Task: estimate the PBE result for ordered CdSe<sub>0.5</sub>S<sub>0.25</sub>Te<sub>0.25</sub> (space group Amm2).
Answer: alloy formation enthalpy from the Amm2 parent compounds Cd<sub>4</sub>S<sub>3</sub>Te and Cd<sub>4</sub>Se<sub>3</sub>Te 4.869 meV per atom